At the r2SCAN+SOC level, a (001) slab of tantalum tungsten carbide (Ta₃W₂C₅) (No. 71) (15.5 Å film) (remark: doubtful: it includes the strain energy of another functional's geometry) shows an E_surf of 2.51 J m-2.

According to HSE06, an Al1 N1 Ni1 O1(101) slab (No. 129) (12.5 Å film) (remark: doubtful: it includes the strain energy of another functional's geometry) has an E_surf of 0.50 J m-2.

At the MACE-MPA-0 (machine-learned potential) level, the (101) surface of MnFe2Co3 (P4/mmm) (10.7 Å film) shows an E_surf of 2.56 J m-2.

At the PET-OMAD-S (machine-learned potential) level, a (100) slab of scandium rhodium copper silicide (ScRhCuSi₂) (No. 119) (3.8 Å film) shows an E_surf of 1.77 J m-2.